First-principles data

| Formula | Case | Functional | Remark | Result |
|---|---|---|---|---|
| ferroelectric orthorhombic HfO2 | Zr_Hf center, charge -1, spin 1/2, about C1 symmetry, nucleus: Hf with 7 O at 2.04 to 2.27 Å, 3.52 Å from the atom with the most spin | DD-PBE0 on HSE06 geometries | the electron may be partly the host's own | ∫(ρ↑ − ρ↓) dV over the atom's Voronoi cell 0.004 electrons |
| a-In-Ga-O (cation ratio In:Ga = 1:2) | O atom (bonded to 2 In and 1 Ga; 2.40 Å from the defect) at an O vacancy (charge +2; the missing O was bonded to 2 Ga; nearest metals Ga at 1.9 Å, Ga at 2.7 Å, Ga at 2.8 Å, In at 2.8 Å and Ga at 3.1 Å) | r2SCAN | not checked against measurements; a learned potential made the glass; without the cell's charged background, about 0.2 eV higher per unit of positive charge; with the core hole its sign may differ | O 1s XPS binding energy shift (initial-state approximation) referenced to the mean of all O sites in the defect-free film -0.45 eV; O 1s BE shift (initial state only, same atom, defective minus pristine) -0.13 eV |